First-principles data

## (10-10) hexagonal Sc3Pd2Zn3 surface (#189), 11.9 Å thick
DFT (r2SCAN) results
work function: 3.46 eV